Computed values

* Cd₇STe₆ (R3m, no. 160), +0.5% biaxial strain in the (0001) plane: DFT (r2SCAN) E_strained − E_unstrained 0.260 meV per atom, average of the two in-plane principal stresses (tension taken as positive) 0.363 GPa
* In₂Cu₂Au₇ (Immm, no. 71), +3% biaxial strain in the (001) plane, other dimensions held: PET-OMAD-S (machine-learned potential) E_strained − E_unstrained 23.71 meV per atom, average of the two in-plane principal stresses (tension taken as positive) 6.703 GPa
* Ga₂BPAs₂ (Imm2, no. 44), +1% biaxial strain in the (001) plane: DFT (PBEsol) E_strained − E_unstrained 1.605 meV per atom, average of the two in-plane principal stresses (tension taken as positive) 1.539 GPa
* Ni₂RhIr₇ (P3m1, no. 156), -3% uniaxial strain along [0001]: hybrid DFT (HSE06) E_strained − E_unstrained 17.23 meV per atom, uniaxial stress (+ tensile, − compressive) -13.43 GPa
* MoF6 (Pnma), +1.5% uniaxial strain along [001]: rev-vdW-DF2 E_strained − E_unstrained 0.146 meV per atom, uniaxial stress (+ tensile, − compressive) 0.225 GPa
* FeWB₂ (Pnma, no. 62), -1% uniaxial strain along [001]: PET-OMat-S (machine-learned potential) E_strained − E_unstrained 1.155 meV per atom, uniaxial stress (+ tensile, − compressive) -4.096 GPa
* SiO2 (P21/c), -2.25% biaxial strain in the (100) plane, other dimensions held: DFT (PBEsol) E_strained − E_unstrained 1.570 meV per atom, average of the two in-plane principal stresses (tension taken as positive) -0.844 GPa
* NaScAs2O7 (C2), +2% biaxial strain in the (001) plane: PET-OMAD-S (machine-learned potential) E_strained − E_unstrained 4.012 meV per atom, average of the two in-plane principal stresses (tension taken as positive) 2.343 GPa
* HgCd₅S₃TeSe₂ (Cm, no. 8), -1.6% biaxial strain in the (001) plane: Stillinger-Weber (force field) E_strained − E_unstrained 4.566 meV per atom, average of the two in-plane principal stresses (tension taken as positive) -1.722 GPa
* ordered Mg₀.₅Cd₀.₅Se (Amm2, no. 38), +0.5% biaxial strain in the (100) plane: PET-OMat-S (machine-learned potential) E_strained − E_unstrained 0.165 meV per atom, average of the two in-plane principal stresses (tension taken as positive) 0.171 GPa
* CuSr₂O₂I (R-3m, no. 166), -2.4% biaxial strain in the (0001) plane: DFT (r2SCAN) E_strained − E_unstrained 9.643 meV per atom, average of the two in-plane principal stresses (tension taken as positive) -2.621 GPa
* SrS3 (Aea2), -1.2% biaxial strain in the (001) plane: SevenNet-l3i5 (machine-learned potential) (remark: doubtful: it relaxed to a cell whose proportions differ from the given one's by over 8%) E_strained − E_unstrained 0.938 meV per atom, average of the two in-plane principal stresses (tension taken as positive) -0.469 GPa
* CoNi3Si8 (Cmmm), +1.5% biaxial strain in the (010) plane: SevenNet-l3i5 (machine-learned potential) E_strained − E_unstrained 1.809 meV per atom, average of the two in-plane principal stresses (tension taken as positive) 1.516 GPa
* PbSrBaF₆ (Imm2, no. 44), +1% uniaxial strain along [100]: DFT (r2SCAN) E_strained − E_unstrained 0.274 meV per atom, uniaxial stress (+ tensile, − compressive) 0.731 GPa
* Al₃Co (P6₃/mmc, no. 194), +2.25% uniaxial strain along [0001]: PET-OMat-S (machine-learned potential) E_strained − E_unstrained 4.704 meV per atom, uniaxial stress (+ tensile, − compressive) 4.625 GPa
* GaTi₂ (Cmcm, no. 63), +3% shear strain between [001] and [100]: DFT (r2SCAN) E_strained − E_unstrained 4.456 meV per atom, shear component of the stress tensor 2.883 GPa
* ReB₃ (R-3m, no. 166), -1.5% biaxial strain in the (0001) plane: PET-MAD-S 1.6 (machine-learned potential) E_strained − E_unstrained 6.291 meV per atom, average of the two in-plane principal stresses (tension taken as positive) -8.045 GPa
* SnZnP₁₄ (Pnma, no. 62), +3% uniaxial strain along [010], other dimensions held: DFT (r2SCAN) E_strained − E_unstrained 10.05 meV per atom, uniaxial stress (+ tensile, − compressive) 4.901 GPa
* Rb₂SBr₄ (I4/mmm, no. 139), +4.5% shear strain between [100] and [001]: rMS-RPBEl E_strained − E_unstrained 0.718 meV per atom, shear component of the stress tensor 0.114 GPa
* ordered SrAu₅Al₀.₅Ga₀.₅ (P-4m2, no. 115), -3% uniaxial strain along [001]: PET-OMat-S (machine-learned potential) E_strained − E_unstrained 6.751 meV per atom, uniaxial stress (+ tensile, − compressive) -3.567 GPa
* ordered ZnS₀.₅Se₀.₂₅Te₀.₂₅ (Pm, no. 6), -2.4% biaxial strain in the (001) plane: Stillinger-Weber (force field) E_strained − E_unstrained 12.67 meV per atom, average of the two in-plane principal stresses (tension taken as positive) -3.751 GPa
* Ta₂HgO₆ (P4₂/mnm, no. 136), -1.5% biaxial strain in the (001) plane: TM E_strained − E_unstrained 4.345 meV per atom, average of the two in-plane principal stresses (tension taken as positive) -3.376 GPa
* C14H14N4O6 (P-1), +3% uniaxial strain along [100]: rVV10 E_strained − E_unstrained 0.248 meV per atom, uniaxial stress (+ tensile, − compressive) 0.277 GPa
* AlW₅Ti₆ (Immm, no. 71), +1.5% uniaxial strain along [100]: EAM (force field) E_strained − E_unstrained 2.706 meV per atom, uniaxial stress (+ tensile, − compressive) 3.443 GPa
* PbSrGeSe₄ (Ama2, no. 40), +2.4% shear strain between [100] and [010]: PET-OMat-S (machine-learned potential) E_strained − E_unstrained -0.325 meV per atom, shear component of the stress tensor 0.061 GPa
* Sr₃SiO (Imma, no. 74), -0.5% biaxial strain in the (100) plane: DFT (r2SCAN) E_strained − E_unstrained 0.534 meV per atom, average of the two in-plane principal stresses (tension taken as positive) -0.600 GPa
* AgC5N6H3 (P21/c), +2.4% uniaxial strain along [001], other dimensions held: DFT (PBEsol) E_strained − E_unstrained 0.931 meV per atom, uniaxial stress (+ tensile, − compressive) 1.033 GPa
* SnPb₄S₃Se₂ (I4/mmm, no. 139), -1% uniaxial strain along [110]: DFT (PBEsol) E_strained − E_unstrained 1.264 meV per atom, uniaxial stress (+ tensile, − compressive) -1.510 GPa
* BaScRhO6 (P-31c), -3% biaxial strain in the (0001) plane: DFT (PBEsol) (remark: doubtful) E_strained − E_unstrained 15.47 meV per atom, average of the two in-plane principal stresses (tension taken as positive) -4.511 GPa
* phi-AgIn2 (I4/mcm), -1.5% uniaxial strain along [001]: hybrid DFT (HSE06) (remark: doubtful: the k-mesh, or the interpolation on it, may be too coarse) E_strained − E_unstrained 0.667 meV per atom, uniaxial stress (+ tensile, − compressive) -1.098 GPa
* H4FeO2Cl2 (C2/m), -1.5% uniaxial strain along [001]: vdW-DF-cx (remark: doubtful) E_strained − E_unstrained 0.306 meV per atom
* foordite Nb₂SnO₆, -3.6% uniaxial strain along [100]: PET-MAD-S 1.6 (machine-learned potential) E_strained − E_unstrained 6.726 meV per atom, uniaxial stress (+ tensile, − compressive) -4.589 GPa